Calculated properties

SevenNet-0 (machine-learned potential) gives monoclinic MgSn2Pb2Se3Te2 in Cm (remark: doubtful: the cell and its end members may not have kept one structure) an energy of mixing from MgPb4Se3Te2 and MgSn4Se3Te2 in the Cm structure of -0.259 meV/atom.